Calculated properties

vacancy-ordered double perovskite Rb$_{2}$SnCl$_{6}$ in Fm$\bar{3}$m; r2SCAN; mean electron mass: 0.52 electron masses
CaMg7Ge4 in P-43m; PBEsol; mean electron mass: 0.24 electron masses
MgO in Fm$\bar{3}$m, under biaxial strain of -3.6% in the (111) plane; PBE; mean electron mass: 0.35 electron masses
Ba$_{2}$ZnN$_{2}$ in I4/mmm; PBE; mean electron mass: 0.88 electron masses
TiNiGe in F-43m, on the lattice of TiPtGe; LDA; mean electron mass: 1.02 electron masses
rock-salt MgSe; r2SCAN; mean electron mass: 0.30 electron masses
ZnTe in F-43m; WC; mean electron mass: 0.08 electron masses [experiment: electron mass = 0.12 m_e (average weighted mass)]
tetragonal MgF$_{2}$, pressurized to 4 GPa; PBE+D3(BJ); mean electron mass: 0.53 electron masses
zircon-type ZrSiO$_{4}$; PBE (remark: doubtful); mean electron mass: 2.76 electron masses
NaTaN$_{2}$ in R$\bar{3}$m; LDA; mean electron mass: 0.58 electron masses
zinc-blende InP; PW91; mean electron mass: 0.05 electron masses [experiment: electron mass = 0.077 m_e (zincblende, 300 K)]
Cu$_{2}$InScO$_{4}$ in R$\bar{3}$m; PBEsol; mean electron mass: 0.49 electron masses
AgBiS2 in R-3m; GLLB-SC; mean electron mass: 0.30 electron masses
ordered ZnS$_{0.5}$Te$_{0.5}$ in P$\bar{4}$m2, (001) biaxial strain, ε$_{∥}$ = +3.6%, ε$_{⊥}$ = 0; PBEsol; mean electron mass: 0.10 electron masses
SrGaSiH in P3m1, under biaxial strain of -2% in the (0001) plane; PBEsol; mean electron mass: 0.31 electron masses
Li2Se in Fm-3m, on the lattice of Li2S; LDA+SOC; mean electron mass: 0.34 electron masses